Computed values

Crystal & Symmetry & Theory & Cell volume per atom [Å³/atom] \\
\hline
PbSi5C6 & Pmm2 & LDA & 11.2 \\